## 4H-SiC (space group P63mc), B on C's site next to Ge on Si's site, 4H polytype, charge 0, spin 1/2, on the hexagonal site of Si and the quasi-cubic site of C, about C1 symmetry, nucleus: Ge with 3 C at 1.94 to 1.99 Å and 1 B at 2.01 Å, part of the defect, 2.01 Å from the atom with the most spin
r2SCAN on HSE06 geometries results
remark: the isotropic part lacks core polarization
isotropic hyperfine coupling A_iso of the ⁷³Ge nucleus: -0.37 MHz
b(⁷³Ge) (hyperfine tensor with A∥ = a + 2b): -6.40 MHz

## bare (111) surface of cubic bixbyite Y2O3, etch step *OH + *OH → *O + H2O(g) (H2O forming from OH and a neighbouring OH; once the site has reacted with 2 HCl), A_cell = 1.94 nm²
HSE06-D3(BJ)//r2SCAN+rVV10 results
remark: not checked against measurements; the initial surface may have a lower form
ΔE_rxn (to separated products): 3.43 eV
reaction energy to the adsorbed final state, before desorption: 2.13 eV

## outward diffusion of P at the Si-terminated hexagonal MoSi2(10-11) surface, 1.4 phosphorus atoms per square nanometer, reaching the best surface site from the best buried site no deeper than 2.15 Å
RPBE + harmonic transition-state theory on rescaled rev-vdW-DF2 geometries and vibrations results
remark: not checked against measurements; a host atom moved far off its site; metastable, as a structure with a displaced host atom lies over 1 eV lower; the saddle leads to a state with a displaced host atom
log10 k (k in s⁻¹) at 200 °C: 5.6
log10 k (k in s⁻¹) at 300 °C: 6.9
log10 k (k in s⁻¹) at 400 °C: 7.8

## non-crystalline In–Ga–Zn oxide with [In]:[Ga]:[Zn] = 4:1:1, In atom (with a share of the trapped electrons; neighbours O at 2.10, 2.14 and 2.41 Å; nearest metal Zn at 2.80 Å; 1.52 Å from the defect) at an O vacancy (charge 0; the missing O was bonded to 3 In and 2 Zn; nearest metals In at 1.5 Å, In at 2.3 Å, In at 2.4 Å, Zn at 2.4 Å and Zn at 2.5 Å)
LAK on r2SCAN geometries results
remark: such values missed their lab check, which had only other elements; a learned potential made the glass
¹¹⁵In quadrupolar coupling constant C_Q: 421 MHz
EFG asymmetry parameter η: 0.57

## zinc blende Ge0.5Si0.5 (space group F-43m, cubic), substitutional Li impurity at the Ge site
DD-RSH-CAM results
remark: this charge state isn't settled
shortest Li–Ge separation, defect charge +1: 2.50 Å
Li displacement from the ideal lattice site, charge state +1: 2.27 Å

## reaction AlH2(Me-amd)* → AlH(Me-amd)* + H* on Al/Cu-terminated η2-CuAl(001) (axes b < c < a), Me-amd: N,N'-dimethylacetamidinate
harmonic transition-state theory on RPBE//rev-vdW-DF2 results
remark: the barrier may be too low, as DFT didn't follow the whole path
log10 of the forward rate coefficient in s⁻¹ at 200 °C: 7.9
log10 of the forward rate coefficient in s⁻¹ at 300 °C: 8.8
log10 of the forward rate coefficient in s⁻¹ at 400 °C: 9.5
log10 kb (s⁻¹ per site, unit coverages) at 300 °C: 6.0
log10 of the reactive sticking coefficient at 300 °C: -6.0

## strontium and niobium co-doped tetragonal-phase ZrO2 (P42/nmc), at 6.25% and 12.5% of cation sites, respectively, unstressed, disorder represented by a single Zr26Nb4Sr2O64 quasirandom cell
HSE06 hybrid DFT results
remark: not checked against measurements; the tetragonal cell is distorted, and is tetragonal only on average
mean high-frequency relative permittivity: 4.65

## wurtzite AlN (space group P63mc), Y on Al's site next to Zr on Al's site, charge -1, spin 1, about Cs symmetry
DD-PBE0 on HSE06 geometries results
remark: sensitive to the k-mesh
total net spin on aluminum atoms: 0.31 electrons
total net spin on nitrogen atoms: 0.45 electrons
total net spin on yttrium atoms: 0.34 electrons
total net spin on zirconium atoms: 0.91 electrons

## zinc-blende CdTe (space group F-43m), Ag on Cd's site next to interstitial H, charge 0, atom: Te with 1 H at 1.70 Å and 3 Cd at 2.92 Å, 1.7 Å from the defect
r2SCAN meta-GGA results
Te Bader charge q (ground state): -0.14 e
Bader charge difference Δq of Te (defective minus pristine crystal): 0.46 e

## H2O adsorbed on Rh(211) precovered with 1.7 (Cp) per nm², 1.78 nm² cell
rev-vdW-DF2 results
remark: this method missed its lab check on clean surfaces; the search may have missed a lower arrangement of the layer; the clean surface's cell may differ in width
adsorption energy relative to that on the clean surface (positive = destabilized): 0.02 eV

## 1T-HfS2 (space group P-3m1), interstitial Au, with the pure elements as reservoirs
r2SCAN+rVV10 with HSE06 band edges results
remark: a lower state may be missing; not checked against measurements
defect formation energy at mid-gap: 0.98 eV
preferred defect charge q with the electron chemical potential at mid-gap: 1 e

## amorphous Si3N4 with 4.3 F and 4.3 NH per nm², C atom (bonded to 3 H and Ga; one of 3 alike) of intact adsorbed GaMe3, coverage 0.86 per nm²
r2SCAN on r2SCAN+rVV10 geometries results
remark: one small patch, and a learned potential made the glass; the surface is metastable, as it has a lower form
ground-state QTAIM charge of C: -0.38 e
Bader charge of C with the core hole (hole charge included): -1.20 e
Bader electron gain ΔN of the adsorbate in response to core ionization (overestimates the transferred charge): 0.08
CLS_max − CLS_min for C 1s over like atoms (initial state): 0.29 eV

## InP (space group F-43m, cubic), P-site S impurity at the Lomer edge dislocation with In core, Burgers vector 1/2⟨110⟩, line along ⟨110⟩, glide plane (001), core structure: 5/7 ring, one defect per 16.7 Å of line
r2SCAN meta-GGA results
remark: the crystal between the cell's cores is strongly sheared
shortest interatomic distance to S at the core in charge state +1: 2.52 Å
Löwdin charge on S at the dislocation core in charge state +1: -0.26 e
distance r from the core center, most stable site, charge state +1: 3.9 Å
excess Voronoi cell volume in the defect-free core at its preferred segregation site (charge state +1): -5.5 %

## reaction Ru(EtCp)2* → Ru(cyclo[C(CHCH3)CHCHCHCH])(EtCp)* + H* on Ru(0001) precovered with 7.5 CO per nm², slab cell with a surface area of 1.59 nm²
harmonic transition-state theory on rev-vdW-DF2 results
remark: this method missed its lab check on clean surfaces' barriers; may be too fast, as any rise to the separated fragments isn't counted
log10 of the forward rate coefficient in s⁻¹ at 200 °C: 9.1
log10 of the forward rate coefficient in s⁻¹ at 300 °C: 9.8
log10 of the forward rate coefficient in s⁻¹ at 400 °C: 10.3

## amorphous In-Ga-Zn oxide (In:Ga:Zn = 2:1:2), O atom (bonded to 1 In and 2 Zn; 2.89 Å from the defect) at an O vacancy holding one H (charge +1; as H on metal; the missing O was bonded to 2 In and 1 Zn; nearest metals In at 2.1 Å, Zn at 2.5 Å, Zn at 2.6 Å, In at 2.7 Å and Zn at 3.2 Å)
r2SCAN meta-GGA results
remark: such values missed their lab check; a learned potential made the glass
NQCC C_Q for ¹⁷O: 5.27 MHz
EFG asymmetry parameter η: 0.27

## bare (100)-oriented ZrN surface, ordered monolayer of the phosphonic acid C6H7O3P (R-PO(OH)2 → RPO3H* + ½ H2, R = phenyl), coverage 4.77 molecules nm⁻², 2 per surface cell
BEEF-vdW on rev-vdW-DF2 geometries results
remark: not checked against measurements
energy of reaction per attached molecule starting from the unfunctionalised substrate and the gas (negative if downhill): -3.53 eV
bare-surface work function Φ0: 2.72 eV

## clean monoclinic ZrO2(-111) surface, C atom (bonded to 2 H, C and Ga; C-C 1.53 Å, C-Ga 1.99 Å) of intact adsorbed GaEt3, surface coverage 0.75 nm⁻²
r2SCAN on r2SCAN+rVV10 geometries results
ground-state QTAIM charge of C: -0.31 e
Bader charge of C with the core hole (hole charge included): -1.15 e
Bader electron gain ΔN of the adsorbate in response to core ionization (overestimates the transferred charge): 0.13

## zircon (ZrSiO4), H interstitial defect, charge 0, spin 1/2, about C1 symmetry, nucleus: O with 1 Si at 1.64 Å and 2 Zr at 2.19 to 2.31 Å, 4.02 Å from the atom with the most spin
HSE06 hybrid DFT results
remark: this charge is never the stable one
¹⁷O principal hyperfine coupling constant (smallest in magnitude): -2.73 MHz
intermediate-magnitude principal value of the ¹⁷O hyperfine tensor: -2.78 MHz
largest-magnitude principal value of the ¹⁷O hyperfine tensor: -3.54 MHz
core spin-polarisation contribution to A_iso(¹⁷O): 0.00 MHz

## beta-Ga2O3 (space group C2/m), K on Ga's site, charge -1, spin 1/2, on the Ga site with 6 O at a mean 2.00 Å, about C1 symmetry, nucleus: K with 7 O at 2.29 to 2.99 Å, part of the defect, 2.35 Å from the atom with the most spin
DD-PBE0 on HSE06 geometries results
remark: this charge is never the stable one
³⁹K nuclear quadrupole coupling constant (NQCC), eQV_zz/h: 7.70 MHz
integrated spin magnetization in the atom's Voronoi volume: 0.025 electrons

## W (space group Im-3m, cubic), gallium atoms randomly occupying tungsten lattice sites, concentration of 3.0 per 100 host sites, no thermal vibrations, isotropic average
PBEsol + Kubo-Greenwood results
remark: spin-orbit coupling, which is left out, would probably raise it
residual (zero-temperature) resistivity: 24.3 μΩ·cm
concentration-normalised residual resistivity of the defects: 8.1 μΩ cm per % of sites

## amorphous Ga-Zn oxide (Ga:Zn = 2:1), Ga atom (bonded to 4 O; 3.08 Å from the defect) at an O vacancy holding two H (charge 0; as two H on metals; the missing O was bonded to 2 Ga and 2 Zn; nearest metals Zn at 1.7 Å, Ga at 2.0 Å, Ga at 2.2 Å, Zn at 2.4 Å and Zn at 3.5 Å)
r2SCAN meta-GGA results
remark: such values missed their lab check; a learned potential made the glass
⁷¹Ga quadrupolar coupling constant C_Q: -9.4 MHz
EFG asymmetry parameter η: 0.76

## the second transition state in the aqueous cleavage of the Si-C bond of SiH-CH2 at a corner of the cage Si4(CH2)6, whose other corners bear H (a cluster model of SiC) by F⁻, 3 further explicit waters, etchant at 1 mol/L, associative path; at this point: Si-C breaks and 2 H transfers
B3LYP-D4/C-PCM results
Si–C distance to the leaving group: 2.946 Å
imaginary frequency (absolute value): 284 cm-1

## α-quartz SiO2(10-10) with 7.6 vicinal silanols per nm², etch step (*O)3SiF + HF(g) + HF(g) → (*O)2SiF2 + *OH + HF(g) (HF breaking the Si-O back bond, with a second HF as the proton's relay), 1.31 nm² cell
transition-state theory on HSE06-D3(BJ)//r2SCAN+rVV10 with a ωB97M-V cluster correction results
remark: r2SCAN+rVV10 missed its lab check on barriers; a lower path may exist; the reference surface relaxed to a lower form
decadic logarithm of the barrier-crossing rate constant in s⁻¹ from the adsorbed state at 25 °C: -27.4
decadic logarithm of the barrier-crossing rate constant in s⁻¹ from the adsorbed state at 250 °C: -10.7
decadic logarithm of the barrier-crossing rate constant in s⁻¹ from the adsorbed state at 600 °C: -1.8

## V_SiH_2 complex near the SiO2/Si0.75Ge0.25(001) interface with the Si0.75Ge0.25 strained to Si, d_int = 0.9 Å (in Si0.75Ge0.25, from interface #1)
HSE06 hybrid DFT results
remark: one site in one model
net spin moment of the cell at charge +1: 1 μB
highest Hirshfeld atomic spin density, on Si, q = +1: 0.49 μB